First-principles data

SevenNet-l3i5 (machine-learned potential) predicts that Pd substituting for Ru in Ru3Pt in P63/mmc (1 in 18) has a substitution energy E_sub of 0.38 eV. r2SCAN gives Hf substituting for Sc (next to 6 Cl) in Sc7BCl12 in R-3 (1 in 14) a substitution energy E_sub of 2.12 eV. SCAN+rVV10 predicts that Cd substituting for Ga in Ag2GaBO4 in I-4 (1 in 5) (remark: doubtful: it includes the strain energy of another functional's geometry) has a substitution energy E_sub of 3.34 eV. r2SCAN gives Ge substituting for Sb in MgPt7Sb2P2 in C2/m (1 out of 8) a substitution energy E_sub of 0.58 eV. r2SCAN gives Nb substituting for vanadium in VAl4O7 (vanadium aluminum oxide) in Cmcm (1 out of 4) a substitution energy E_sub of 1.99 eV. PBEsol predicts that Cu substituting for Ge in scheelite-type hafnium germanate (1 out of 4) has a substitution energy E_sub of 6.20 eV. PET-OMat-S (machine-learned potential) gives Se substituting for Sb (site 2 of 3) in Ga6P2AsSb3 in P3m1 (1 out of 9) a substitution energy E_sub of -0.62 eV. PET-OMat-S (machine-learned potential) predicts that Sb substituting for Si in gittinsite (CaZrSi2O7) (1 out of 6) has a substitution energy E_sub of 6.22 eV. PBEsol predicts that B substituting for N in Ta2CN in Cmc2_1 (1 out of 8) has a substitution energy E_sub of 3.67 eV. PET-OMat-S (machine-learned potential) predicts that Al substituting for Zn in Rb2ZnGeSe4 in I-42m (1 out of 4) has a substitution energy E_sub of -0.31 eV. BEEF-vdW gives Au substituting for Ge (site 2 of 3) in CaGeO3 wollastonite in P-1 (1 in 6) (remark: doubtful: it includes the strain energy of another functional's geometry) a substitution energy E_sub of 7.16 eV. HSE06 predicts that Zn substituting for Al (site 2 of 2) in D022 vanadium trialuminide (1 out of 27) has a substitution energy E_sub of 0.62 eV.